DFT results

amorphous WO3 with 4.1 OH per nm² (a model of tungsten's native oxide), carrying the product of O-H* + Ru(EtCp)2 → O-Ru(EtCp)* + EtCpH, reaction Ru(EtCp)* + H2 → RuH(EtCp)* + H* (with that H on an atom that held the fragment), surface cell area 1.46 nm², p = 10 Pa by transition-state theory on rev-vdW-DF2//r2SCAN+rVV10 (remark: not checked against measurements; may be too low, as electrons probably enter the slab's coarsely sampled conduction band; one patch of a glass that a learned potential made) → Arrhenius activation energy for reaction from the adsorbed state (250 °C) 1.16 eV, base-10 logarithm of the unimolecular rate constant from the adsorbed state in s⁻¹ at 250 °C 1.9, log10 of the reverse rate constant in s⁻¹ at 250 °C 9.5, base-10 logarithm of the per-site forward rate in s⁻¹ at 250 °C, assuming no reverse reaction -5.9
amorphous Al$_2$O$_3$ with 7.2 OH/nm², reaction [C4H12NSi]* + Mo(cht)(CO)3 → [C4H12NSi]Mo(cht)(CO)2* + CO (Mo(cht)(CO)3 = tricarbonyl(cycloheptatriene)molybdenum) at a full inhibitor layer of bis(dimethylamino)dimethylsilane (bound by SiMe2(NMe2)2 + H* → SiC4H12N* + C2H7N; 1.8 per nm²), surface cell area 1.11 nm², p = 10 Pa by transition-state theory on optB88-vdW//r2SCAN+rVV10 (remark: not checked against measurements; a spectator ligand has slipped on or left its metal; an unconfirmed saddle; one patch of a glass that a learned potential made; the slab has a lower form; with estimated vibrations) → Arrhenius activation energy for reaction from the adsorbed state (250 °C) 1.79 eV, base-10 logarithm of the unimolecular rate constant from the adsorbed state in s⁻¹ at 250 °C -5.4, log10 of the reverse rate constant in s⁻¹ at 250 °C 10.2, log10 of the probability of reaction per gas-surface collision at 250 °C -16.2
amorphous SiO$_2$ with 4.1 OH/nm², reaction O-H* + Mo(cht)(CO)3 → O-Mo(CO)3(cht·H)* (Mo(cht)(CO)3 = tricarbonyl(cycloheptatriene)molybdenum) at a full inhibitor layer of (dimethylamino)trimethylsilane (bound by SiMe3(NMe2) + H* → SiC3H9* + C2H7N; 2.8 per nm²), surface cell area 1.45 nm², p = 10 Pa by transition-state theory on optB88-vdW//r2SCAN+rVV10 (remark: not checked against measurements; an upper limit; from a constrained structure, not a true saddle; one patch of a glass that a learned potential made; the slab has a lower form; the true top may be higher; with estimated vibrations) → Arrhenius activation energy for reaction from the adsorbed state (250 °C) 2.25 eV, base-10 logarithm of the unimolecular rate constant from the adsorbed state in s⁻¹ at 250 °C -9.0, log10 of the probability of reaction per gas-surface collision at 250 °C -20.0
clean Ru(0001) surface, reaction [C4H10O3P]H* + HfI4 → [C4H10O3P]HfI3* + HI at a full inhibitor layer of butylphosphonic acid (bound by BuPO3H2 → PC4H10O3* + ½ H2; 5.7 per nm²), surface cell area 1.57 nm², p = 10 Pa by transition-state theory on rev-vdW-DF2//r2SCAN+rVV10 (remark: not checked against measurements; from a constrained structure, not a true saddle; the reference layer relaxed to a lower form; with estimated vibrations) → Arrhenius activation energy for reaction from the adsorbed state (250 °C) 4.12 eV, base-10 logarithm of the unimolecular rate constant from the adsorbed state in s⁻¹ at 250 °C -27.3, log10 of the probability of reaction per gas-surface collision at 250 °C -40.3
aminated monoclinic HfO2(001), with 3.8 bridging NH2 and 3.8 bridging OH per nm², reaction NH2* + aniline → NHPh* + NH3, 1.06 nm² cell, gas at 10 Pa by transition-state theory on optB88-vdW//r2SCAN+rVV10 (remark: r2SCAN+rVV10 missed its lab check on sticking probabilities; the slab has a lower form) → Arrhenius activation energy for reaction from the adsorbed state (250 °C) 0.76 eV, base-10 logarithm of the unimolecular rate constant from the adsorbed state in s⁻¹ at 250 °C 5.6, log10 of the reverse rate constant in s⁻¹ at 250 °C 12.3, log10 of the probability of reaction per gas-surface collision at 250 °C -3.9
clean (100) surface of TiN, reaction MoCl5 → MoCl4* + Cl* at a full inhibitor layer of benzotriazole (bound by benzotriazole → C6H4N3* + ½ H2; 5.0 per nm²), surface cell area 1.78 nm², p = 10 Pa by transition-state theory on optB88-vdW//r2SCAN+rVV10 (remark: not checked against measurements; from a constrained structure, not a true saddle; its electronic state is in doubt; the adsorbed precursor is ionized, so this holds only at about one per cell; with estimated vibrations) → Arrhenius activation energy for reaction from the adsorbed state (400 °C) 4.87 eV, base-10 logarithm of the unimolecular rate constant from the adsorbed state in s⁻¹ at 400 °C -25.7
hydroxylated m-ZrO$_2$($\bar{1}$11), bridging OH coverage 4.5 nm⁻², reaction O-[C4H12NSi]* + Zr(NMe2)4 → O-Zr(NMe2)3* + [C4H12NSi]NMe2* (Zr(NMe2)4 = tetrakis(dimethylamido)zirconium) at a full inhibitor layer of bis(dimethylamino)dimethylsilane (bound by SiMe2(NMe2)2 + H* → SiC4H12N* + C2H7N; 2.3 per nm²), surface cell area 1.33 nm², p = 10 Pa by transition-state theory on rev-vdW-DF2//r2SCAN+rVV10 (remark: not checked against measurements; from a constrained structure, not a true saddle; the reference layer relaxed to a lower form; with estimated vibrations) → Arrhenius activation energy for reaction from the adsorbed state (250 °C) 4.11 eV, base-10 logarithm of the unimolecular rate constant from the adsorbed state in s⁻¹ at 250 °C -32.7, log10 of the probability of reaction per gas-surface collision at 250 °C -47.6
beta-Si$_3$N$_4$ (0001) with 6.0 OH and 6.0 NH groups per nm², reaction Mo(CO)6 → Mo(CO)5* + CO, surface cell area 1.50 nm², p = 10 Pa by transition-state theory on r2SCAN+rVV10 (remark: this method missed its lab check on sticking probabilities; the slab has a lower form) → Arrhenius activation energy for reaction from the adsorbed state (250 °C) 1.49 eV, log10 of the prefactor of the reaction from the adsorbed state in s⁻¹ at 250 °C 13.2, base-10 logarithm of the unimolecular rate constant from the adsorbed state in s⁻¹ at 250 °C -1.2, log10 of the reverse rate constant in s⁻¹ at 250 °C 8.1, log10 of the probability of reaction per gas-surface collision at 250 °C -13.1
clean Mo(110) surface, reaction MoCp2H2 → MoH(C5H5)2* + H* (MoCp2H2 = bis(cyclopentadienyl)dihydridomolybdenum) at a full inhibitor layer of aniline (bound by aniline → C6H6N* + ½ H2; 2.6 per nm²), less one molecule per cell,, surface cell area 1.54 nm², p = 10 Pa by transition-state theory on optB88-vdW//r2SCAN+rVV10 (remark: not checked against measurements; with estimated vibrations) → Arrhenius activation energy for reaction from the adsorbed state (250 °C) 0.64 eV, base-10 logarithm of the unimolecular rate constant from the adsorbed state in s⁻¹ at 250 °C 6.9, log10 of the reverse rate constant in s⁻¹ at 250 °C 7.5, log10 of the probability of reaction per gas-surface collision at 250 °C 0.0
clean W(110) surface, reaction HfCp(NMe2)3 → C11H22HfN3* + H* (by C-H scission; HfCp(NMe2)3 = (cyclopentadienyl)tris(dimethylamido)hafnium) at a full inhibitor layer of butanethiol (bound by BuSH → C4H9* + S* + ½ H2; 2.7 per nm²), surface cell area 1.48 nm², p = 10 Pa by transition-state theory on optB88-vdW//r2SCAN+rVV10 (remark: not checked against measurements; an unconfirmed saddle; the inhibitors move aside, over an unknown barrier; with estimated vibrations) → Arrhenius activation energy for reaction from the adsorbed state (250 °C) 1.36 eV, base-10 logarithm of the unimolecular rate constant from the adsorbed state in s⁻¹ at 250 °C -4.9, log10 of the reverse rate constant in s⁻¹ at 250 °C 3.3, log10 of the probability of reaction per gas-surface collision at 250 °C -14.1
amorphous Si2N2O with 1.7 NH2, 3.4 OH and 3.4 NH per nm², reaction O-H* + MoO2Cl2 → O-MoO2Cl* + HCl at a full inhibitor layer of (dimethylamino)trimethylsilane (bound by SiMe3(NMe2) + H* → SiC3H9* + C2H7N; 2.5 per nm²), less one molecule per cell,, 1.18 nm² cell, gas at 10 Pa by transition-state theory on optB88-vdW//r2SCAN+rVV10 (remark: not checked against measurements; its edge-sharing tetrahedra may be unusually reactive; one patch of a glass that a learned potential made; the slab has a lower form; with estimated vibrations) → Arrhenius activation energy for reaction from the adsorbed state (400 °C) 0.47 eV, base-10 logarithm of the unimolecular rate constant from the adsorbed state in s⁻¹ at 400 °C 9.7, log10 of the probability of reaction per gas-surface collision at 400 °C -0.9
bare Pt(111), reaction MoCl5 → MoCl4* + Cl* at a full inhibitor layer of trimethoxy(propyl)silane (bound by Si(nPr)(OMe)3 → SiC6H15O3* + ½ H2; 1.8 per nm²), less one molecule per cell,, 1.67 nm² cell, gas at 10 Pa by transition-state theory on optB88-vdW//r2SCAN+rVV10 (remark: not checked against measurements; its electronic state is in doubt; with estimated vibrations) → Arrhenius activation energy for reaction from the adsorbed state (400 °C) 0.25 eV, base-10 logarithm of the unimolecular rate constant from the adsorbed state in s⁻¹ at 400 °C 11.4, log10 of the reverse rate constant in s⁻¹ at 400 °C 10.8, base-10 logarithm of the per-site forward rate in s⁻¹ at 400 °C, assuming no reverse reaction 4.1
Cu2O(100) with 5.6 bridging OH per nm² (a model of copper's native oxide), reaction O-H* + AlMe3 → O-AlMe2* + CH4 (AlMe3 = trimethylaluminium), 1.43 nm² cell, gas at 10 Pa by transition-state theory on optB88-vdW//r2SCAN+rVV10 (remark: r2SCAN+rVV10 missed its lab check on sticking probabilities) → Arrhenius activation energy for reaction from the adsorbed state (250 °C) 0.40 eV, base-10 logarithm of the unimolecular rate constant from the adsorbed state in s⁻¹ at 250 °C 8.9, log10 of the reverse rate constant in s⁻¹ at 250 °C -2.5, log10 of the probability of reaction per gas-surface collision at 250 °C 0.0